With r²SCAN, we obtain for Nb5N2 (space group P312) a mass density of 8.15 g/cm³, an E_compound − E_competing phases of 32 meV/atom, a cohesive energy (E_coh) of 6.83 eV per atom and a DOS(E_F) of 0.60 per eV per atom.
Calculations on CoSnF4 (space group Pna21, No. 33) with r2SCAN+U+rVV10 yield a mass density of 5.26 g/cm³ and an E_compound − E_competing phases of 24 meV/atom.
With r2SCAN+rVV10, we obtain for NiMnS2 (space group P-6m2, No. 187) a mass density of 4.85 g/cm³, an E_compound − E_competing phases of 2 meV/atom and a cohesive energy (E_coh) of 4.43 eV per atom.
With r2SCAN+rVV10, we obtain for Rb2CrSe2 (space group Immm) a mass density of 4.21 g/cm³, an E_compound − E_competing phases of -8 meV/atom and a cohesive energy (E_coh) of 3.27 eV per atom.